First-principles data

Formula & Space group & Case & Functional & Remark & Theoretical smallest direct gap [eV] \\
\hline
monoclinic SnSi$_7$ & Pm & (100)-plane biaxial strain: +1.5%, cell clamped out of plane & DFT (PBE) & doubtful: the gap is so narrow that the bands may be crossed or inverted & 0.117 \\